DFT results

(100) Zn2SnSiAs4 surface (space group I-42m), 14.2 Å slab / optB88-vdW (remark: doubtful: it includes the strain energy of another functional's geometry) / γ_surf: 0.80 J m⁻²
(100) Sc5SiTe4 surface (space group I4/m), 18.2 Å slab / HSE12s (remark: doubtful: it includes the strain energy of another functional's geometry) / γ_surf: 0.83 J m⁻²
(101) Ti5CuAl4 surface (space group P4/mmm), 8.3 Å slab / r²SCAN / γ_surf: 2.21 J m⁻²
(110) CrMnAl2 surface (space group P4mm), 4.1 Å slab / GGA-PBEsol (remark: doubtful) / γ_surf: 1.98 J m⁻²
(11-20) Ca4N2ClI surface (space group R-3m), 9.2 Å slab / LDA (remark: doubtful: it includes the strain energy of another functional's geometry) / γ_surf: 1.04 J m⁻²
(110) Sc5SnBi4 surface (space group I4/m), 19.8 Å slab / PET-MAD-S 1.6 (machine-learned potential) / γ_surf: 0.79 J m⁻²
(100) VPd2NiGe2 surface (space group P21/m), 12.4 Å slab / GGA-PBEsol / γ_surf: 1.12 J m⁻²
(010) Cd3SSe2 surface (space group Cc), 12.7 Å slab / HISS (remark: doubtful: it includes the strain energy of another functional's geometry) / γ_surf: 0.40 J m⁻²
(110) Ti3Fe4Ga surface (space group P4/mmm), 10.3 Å slab / r²SCAN (remark: doubtful: it includes the strain energy of another functional's geometry) / γ_surf: 2.16 J m⁻²
Ca4Pt3 (space group R-3m), (10-11) surface, 8.3 Å film / MS-B86bl / γ_surf: 0.80 J m⁻²
(110) Ni3AuZn2 surface (space group P4/mmm), 5.9 Å slab / r²SCAN / γ_surf: 1.64 J m⁻²
(10-11) La6Al7 surface (space group R-3m), 14.9 Å slab / HSE (remark: doubtful: it includes the strain energy of another functional's geometry) / γ_surf: 1.05 J m⁻²
(010) Sc6As5Se surface (space group C2/m), 5.7 Å slab / HSE (remark: doubtful: it includes the strain energy of another functional's geometry) / γ_surf: 1.66 J m⁻²
(001) Ni4Al surface (space group I4/m), 7.1 Å slab / LDA (remark: doubtful: it includes the strain energy of another functional's geometry) / γ_surf: 2.81 J m⁻²
(11-20) CrWCN surface (space group P3m1), 4.2 Å slab / PBEsol+SOC / γ_surf: 3.39 J m⁻²
(11-20) SrNiTeO6 surface (space group P312), 7.5 Å slab / GGA-PBEsol (remark: doubtful: the cells may be in different spin or electronic states, so their differences needn't come from the stated change) / γ_surf: 1.38 J m⁻²
Sr5CaZn4 (space group P4/mmm), (110) surface, 10.9 Å film / rev-vdW-DF2 (remark: doubtful: it includes the strain energy of another functional's geometry) / γ_surf: 0.59 J m⁻²
(100) HfMoGe surface (space group Pnma), 7.0 Å slab / HSE (remark: doubtful: it includes the strain energy of another functional's geometry) / γ_surf: 2.96 J m⁻²
(100) HfSi2C3 surface (space group Imm2), 4.8 Å slab / r²SCAN / γ_surf: 2.30 J m⁻²
(11-20) Al2C surface (space group P-3m1), 7.7 Å slab / GGA-PBEsol / γ_surf: 2.04 J m⁻²
Zr6VGa2 (space group P-62m), (10-10) surface, 19.6 Å film / r²SCAN / γ_surf: 1.79 J m⁻²
(11-20) FePd3 surface (space group R-3m), 5.4 Å slab / LDA (remark: doubtful: it includes the strain energy of another functional's geometry) / γ_surf: 2.35 J m⁻²
(010) Cd3ZnSe3Te surface (space group Cm), 8.6 Å slab / r²SCAN / γ_surf: 0.27 J m⁻²
(100) Mn2FeCo surface (space group I4/mmm), 6.9 Å slab / HSE (remark: doubtful: it includes the strain energy of another functional's geometry) / γ_surf: 0.75 J m⁻²